DFT results

r²SCAN predicts that Sn substituting for Sb (site 2 of 4) in CdGa4Sb4Se in Cm (1 in 12) has a calculated gap between filled and empty levels of 0.000 eV.
TASK gives a V_Sb^{0} center in Cs2K2ZnSb2 in R-3m (28 atoms/cell) a calculated gap between filled and empty levels of 0.869 eV.
r²SCAN0 gives a P_O center in LaGaOS2 in Pbcm (site fraction 1/8) a calculated gap between filled and empty levels of 2.028 eV, a net spin moment of the cell of 1 μB and a largest spin moment on one atom of 0.380 μB.
PBE0-1/3 gives a Rb_Fr center in FrTlCl3 in R-3 (site fraction 1/6) a calculated gap between filled and empty levels of 3.579 eV.
HSE06 predicts that an O_i^{0} center in Hf2TiInN in P4/mmm (30 atoms/cell) has a calculated gap between filled and empty levels of 0.000 eV.
PBEsol gives a Bi_Te center (site 1 of 5) in Ge8SSe2Te5 in P1 (site fraction 1/10) a calculated gap between filled and empty levels of 0.000 eV.
N12 gives a Ga_Hg center (site 1 of 2) in MgHg3Te4 in I-42m (site fraction 1/12) a calculated gap between filled and empty levels of 0.000 eV.
LDA gives epsilon-indium monoselenide a calculated gap between filled and empty levels of 0.165 eV.
TPSS predicts that a neutral Ge interstitial in SnGeSeTe in P3m1 (48-atom cell) has a calculated gap between filled and empty levels of 0.000 eV.
PBEsol predicts that a Pd_Ag center (site 2 of 2) in PtAgO2 in P2/m (site fraction 1/6) (remark: doubtful: it relaxed to a cell whose proportions differ from the given one's by over 8%) has a calculated gap between filled and empty levels of 0.000 eV.
GW (G0W0 from HSE06) predicts that a V_B^{0} center (site 1 of 2) in Ba2YB2O6Cl in P21/m (48 atoms/cell) has a calculated gap between filled and empty levels of 3.621 eV.
HSE06 predicts that a Bi_Se center (site 2 of 3) in Pb2Sn2SSe3 in P4mm (site fraction 1/12) has a calculated gap between filled and empty levels of 0.000 eV.